{"formula": "InSn3Se4", "sg": "#123", "xc": "BEEF-vdW", "density of states within about 0.2 eV of the Fermi level [states/eV per atom]": 0.204}
{"formula": "CaPd6Bi", "sg": "#123", "xc": "MS2", "density of states within about 0.4 eV of the Fermi level [states/eV per atom]": 0.580}